Computed values

## O vacancy with added Cl near the interface of nitrided SiO2 on the polar faces of 4H-SiC, 0.9 Å into the amorphous SiO2 from interface 1, the Si face, (0001), of 4H-SiC against nitrided SiO2
HSE06 results
remark: one site in one model; this method missed its lab check
transition level above valence band of 4H-SiC (+1/0): 2.70 eV
transition level above valence band of 4H-SiC (0/-1): 3.12 eV